Calculated properties

Crystal	Case	Functional	Remark	Bond dissociation energy D_0 [eV]
bond scission in a free Sn(SH)4 molecule to form Sn(SH)3 and SH	-	B2GP-PLYP-D3(BJ)//ωB97X-D3(BJ)	not checked against measurements	2.84
gas-phase dissociation AlMe2(StBu) → AlMe2 + StBu	-	ωB97M-V//ωB97X-D3(BJ)	not checked against measurements	4.06
gas-phase dissociation ZrCpF → ZrF + Cp	-	r²SCAN-D4//ωB97X-D3(BJ)	not checked against measurements; a ground state's spin is unsure	4.66
cleavage of the SiF2I–F bond in gas-phase SiF3I	-	CCSD(T)//ωB97X-D3(BJ)	not checked against measurements	6.80
the gas-phase dissociation EtPO3H2 → CH3CHP(O)(OH)2 + H	parent molecule: ethylphosphonic acid	ωB97M-V//ωB97X-D3(BJ)	not checked against measurements	4.20
bond scission in a free CF3CH2CF3 molecule to form CF3CH2 and CF3	parent molecule: 1,1,1,3,3,3-hexafluoropropane	r²SCAN-D4//ωB97X-D3(BJ)	not checked against measurements	3.81
the gas-phase dissociation SbCl2I → SbClI + Cl	-	PBE0-D3(BJ)//ωB97X-D3(BJ)	not checked against measurements	3.27
bond scission in a free FeCl2(CO) molecule to form FeCl2 and CO	-	CCSD(T)//ωB97X-D3(BJ)	not checked against measurements	0.52